Calculated properties

SrBaAs2 [P-62m, No. 189], at a temperature of 300 K
functional: r²SCAN+rVV10
frequency below which heat is carried (50%): 39 cm-1
frequency below which heat is carried (90%): 101 cm-1

ZnCu2SiSe2S2 [C2, No. 5], at a temperature of 300 K
functional: r2SCAN meta-GGA
frequency below which heat is carried (50%): 33 cm-1
frequency below which heat is carried (90%): 62 cm-1

Al23V4 [P6_3/mmc, No. 194], at a temperature of 600 K
functional: r2SCAN meta-GGA
frequency below which heat is carried (50%): 78 cm-1
frequency below which heat is carried (90%): 192 cm-1

Al2CO (aluminum monoxycarbide) [I-42d, No. 122], at a temperature of 600 K
functional: r2SCAN meta-GGA
frequency below which heat is carried (50%): 172 cm-1
frequency below which heat is carried (90%): 348 cm-1

Ba4P2S [Fd-3m, No. 227], at a temperature of 300 K
functional: r²SCAN+rVV10
frequency below which heat is carried (50%): 33 cm-1
frequency below which heat is carried (90%): 87 cm-1

MnO(SeO4) [C2/c], at 600 K
functional: r²SCAN+U
frequency below which heat is carried (50%): 81 cm-1
frequency below which heat is carried (90%): 453 cm-1

Mg5BaSb4 [P-3m1, No. 164], at a temperature of 300 K
functional: r²SCAN+rVV10
frequency below which heat is carried (50%): 52 cm-1
frequency below which heat is carried (90%): 102 cm-1

BaScSe2F [P4/mmm], at 600 K
functional: r2SCAN meta-GGA
frequency below which heat is carried (50%): 132 cm-1
frequency below which heat is carried (90%): 246 cm-1

MgZnSeS [P3m1], at 300 K
functional: r2SCAN meta-GGA
frequency below which heat is carried (50%): 52 cm-1
frequency below which heat is carried (90%): 95 cm-1

Al4SbAs3 [P-43m, No. 215], at a temperature of 600 K
functional: r²SCAN+rVV10
frequency below which heat is carried (50%): 62 cm-1
frequency below which heat is carried (90%): 115 cm-1

CdCu2O4 [I4_1/a, No. 88], at a temperature of 600 K
functional: r2SCAN meta-GGA
frequency below which heat is carried (50%): 64 cm-1
frequency below which heat is carried (90%): 197 cm-1

Cs3GaSe3 [P21/c], at 300 K
functional: r²SCAN+rVV10
frequency below which heat is carried (50%): 18 cm-1
frequency below which heat is carried (90%): 67 cm-1

CaMnO3 (calcium manganite) [R-3, No. 148], at a temperature of 600 K
functional: r²SCAN+U
frequency below which heat is carried (50%): 78 cm-1
frequency below which heat is carried (90%): 249 cm-1

WTaBa2O6 [Fm-3m, No. 225], at a temperature of 600 K
functional: r²SCAN+U
frequency below which heat is carried (50%): 84 cm-1
frequency below which heat is carried (90%): 286 cm-1

Bi5La3O12 [I-43m, No. 217], at a temperature of 300 K
functional: r2SCAN meta-GGA
frequency below which heat is carried (50%): 26 cm-1
frequency below which heat is carried (90%): 74 cm-1

BiScO4 [Cmmm], at 300 K
functional: r2SCAN meta-GGA
frequency below which heat is carried (50%): 81 cm-1
frequency below which heat is carried (90%): 231 cm-1

SrNaAs [P-62m, No. 189], at a temperature of 600 K
functional: r²SCAN+rVV10
frequency below which heat is carried (50%): 55 cm-1
frequency below which heat is carried (90%): 113 cm-1

VSb2O5 [Pnma, No. 62], at a temperature of 300 K
functional: r²SCAN+U
frequency below which heat is carried (50%): 51 cm-1
frequency below which heat is carried (90%): 307 cm-1

WLa2N4 [Fddd, No. 70], at a temperature of 600 K
functional: r2SCAN meta-GGA
frequency below which heat is carried (50%): 50 cm-1
frequency below which heat is carried (90%): 161 cm-1

zircon-type holmium arsenate, at a temperature of 600 K
functional: r2SCAN meta-GGA
frequency below which heat is carried (50%): 65 cm-1
frequency below which heat is carried (90%): 171 cm-1

Ti5Ge4 [Pnma, No. 62], at a temperature of 600 K
functional: r2SCAN meta-GGA
frequency below which heat is carried (50%): 69 cm-1
frequency below which heat is carried (90%): 160 cm-1

BaSnTeO6 [P312], at 600 K
functional: r2SCAN meta-GGA
frequency below which heat is carried (50%): 62 cm-1
frequency below which heat is carried (90%): 233 cm-1

Cr2Se3S [P3m1, No. 156], at a temperature of 300 K
functional: r²SCAN+rVV10
frequency below which heat is carried (50%): 70 cm-1
frequency below which heat is carried (90%): 118 cm-1

CrMn3La3SrO12 [R3, No. 146], at a temperature of 300 K
functional: r²SCAN+U
frequency below which heat is carried (50%): 84 cm-1
frequency below which heat is carried (90%): 372 cm-1

CoSb2O6 (cobalt antimonate) [P-31m, No. 162], at a temperature of 300 K
functional: r²SCAN+U
frequency below which heat is carried (50%): 82 cm-1
frequency below which heat is carried (90%): 262 cm-1

Cd2SeO3F2 [Pnma, No. 62], at a temperature of 300 K
functional: r2SCAN meta-GGA
frequency below which heat is carried (50%): 35 cm-1
frequency below which heat is carried (90%): 131 cm-1

BaGeTeO6 [P312, No. 149], at a temperature of 600 K
functional: r2SCAN meta-GGA
frequency below which heat is carried (50%): 72 cm-1
frequency below which heat is carried (90%): 293 cm-1

Ti2FeBa4O10 [Cmce, No. 64], at a temperature of 600 K
functional: r²SCAN+U
frequency below which heat is carried (50%): 50 cm-1
frequency below which heat is carried (90%): 420 cm-1

SnMnMgO4 [Imma, No. 74], at a temperature of 300 K
functional: r²SCAN+U
frequency below which heat is carried (50%): 62 cm-1
frequency below which heat is carried (90%): 137 cm-1

ZnIn2Se4 (zinc indium selenide) [I-4, No. 82], at a temperature of 300 K
functional: r²SCAN+rVV10
frequency below which heat is carried (50%): 34 cm-1
frequency below which heat is carried (90%): 66 cm-1

ZrCu2Ca2S5 [C2/m, No. 12], at a temperature of 300 K
functional: r2SCAN meta-GGA
frequency below which heat is carried (50%): 49 cm-1
frequency below which heat is carried (90%): 161 cm-1

MnCrVS4 [Cm], at 600 K
functional: r2SCAN meta-GGA
frequency below which heat is carried (50%): 63 cm-1
frequency below which heat is carried (90%): 154 cm-1